Calculated properties

r2SCAN meta-GGA predicts that a free-standing 1.73 nm diameter [111] nanowire of Ta (Im-3m) (37 atoms per repeat) (remark: magnetic here, unlike the bulk, perhaps spuriously; functionals differ widely on its moments; its moments gain little, and may vanish with more k-points) has a g(E_F), electronic density of states per atom at the Fermi level of 0.935 states/(eV atom).
RPBE gives the vacancy-mediated Al self-diffusion jump in copper dialuminide (I4/mcm, No. 140) (3.07 Å jump with fractional vector -0.32, 0, -0.5) (remark: not checked against measurements) a saddle-point energy relative to the initial state of 0.95 eV.